Calculated properties

We ran HSE06 on cubic ZrRuTe (F4̄3m) (uniaxially strained by +1.6% along [111]) and found that its volume per atom is 20.5 Å³/atom.
When cubic Ni₃AuIn₄ (Im3̄m) is calculated with r2SCAN, the volume per atom is 16.4 Å³/atom.
We ran r2SCAN+rVV10 on trigonal ZrPt₂S₂Te₄ (P3m1) (at 0.5 gigapascals) and found that its volume per atom is 23.8 Å³/atom.
When hexagonal La₂CdCuSi₂ (P6̄m2) is calculated with LDA, the volume per atom is 21.8 Å³/atom.
When cubic MgHfNiZn (F4̄3m) is calculated with LDA, the volume per atom is 14.9 Å³/atom.
We ran mBEEF on LaP2O4I (P4/mmm) (remark: doubtful: it relaxed to a cell whose proportions differ from the given one's by over 8%) and found that its volume per atom is 17.6 Å³/atom.
When Na2InLaIBr5 (P1) is calculated with r2SCAN, the volume per atom is 36.0 Å³/atom.
We ran MACE-MPA-0 (machine-learned potential) on rhombohedral CdAl₄P₄S (R3m) and found that its volume per atom is 21.6 Å³/atom.
When hexagonal SrPt₃Cu₂ (P6/mmm) is calculated with LAK, the volume per atom is 18.2 Å³/atom.
We ran HSE06 on tetragonal Nb₂VRh (P4/mmm) and found that its volume per atom is 15.5 Å³/atom.
When dolomite-type BaB₂SnO₆ (biaxially strained by -1% in the (0001) plane) is calculated with PET-OMAD-S (machine-learned potential), the volume per atom is 12.8 Å³/atom.
When monoclinic BaBi₂O₄ (C2/m) (biaxially strained by -1.2% in the (100) plane) is calculated with r2SCAN+D3(BJ), the volume per atom is 18.8 Å³/atom.
We ran r2SCAN on cubic ordered GaSb₀.₇₅P₀.₂₅ (P4̄3m) and found that its volume per atom is 26.5 Å³/atom.
When WRh4 (I4/mmm) is calculated with r2SCAN, the volume per atom is 14.2 Å³/atom.
We ran GFN1-xTB (tight binding) on InGa2P3 (I-4m2) (at 8 GPa) and found that its volume per atom is 21.4 Å³/atom.
When tetragonal Zr₂PdPtCu₂In₂ (P4̄m2) is calculated with HSE12s, the volume per atom is 17.2 Å³/atom.